Calculated properties

| crystal | system | theory | remark | result |
|---|---|---|---|---|
| thermal ALD of TaSi₂ on Si-terminated TaSi₂(101̄2) using TaF₅ and then Si₃H₈ | doses: 10 Pa for 2 s then 100 Pa for 10 s, with 5 s purges | a mean-field microkinetic model on rev-vdW-DF2 (worse than guessing on published processes) | this model missed its lab check; some by-products' volatility is assumed; saturation is unsure, as dense layers rebuild the surface; no growth of TaSi2; that may be false, as this functional puts deposition too far uphill; not yet steady | net Si loading per cycle at T = 100 °C 0.0068 atoms/nm²; net Ta loading per cycle at T = 100 °C 0.00 atoms/nm² |
| thermal ALD of TiSi2 on Si-terminated C54-TiSi2(111) from Ti(N(CH3)2)3Cp, then Si2Cl6, then H2 | doses: 10 Pa for 2 s then 100 Pa for 10 s then 100 Pa for 10 s, with 5 s purges | a mean-field microkinetic model on RPBE//rev-vdW-DF2 (worse than guessing on published processes) | this model missed its lab check; the model has no sink for the precursor's carbon, so any that stays limits growth; saturation is unsure, as dense layers rebuild the surface; no growth of TiSi2; that may be false, as this functional puts deposition too far uphill | net Si loading per cycle at T = 100 °C 0.00 atoms/nm²; net Ti loading per cycle at T = 100 °C 0.00 atoms/nm²; net Si loading per cycle at T = 200 °C 0.00 atoms/nm²; net Ti loading per cycle at T = 200 °C 0.00 atoms/nm²; net Si loading per cycle at T = 300 °C 0.00 atoms/nm²; net Ti loading per cycle at T = 300 °C 0.00 atoms/nm² |
| thermal AB-cycle ALD of WSi₂ (A = WBr₅, B = Si₂H₆) on Si-terminated tetragonal WSi₂(112) | doses: 10 Pa for 2 s then 100 Pa for 10 s, with 5 s purges | a mean-field microkinetic model on RPBE//rev-vdW-DF2 (worse than guessing on published processes) | this model missed its lab check; growth from the precursor alone may be false; some by-products' volatility is assumed; saturation is unsure, as dense layers rebuild the surface; unlimited, CVD-like growth from an endless supply of gas, off the film's composition | net Si loading per cycle at T = 400 °C 0.045 atoms/nm²; net W loading per cycle at T = 400 °C 1.1 atoms/nm² |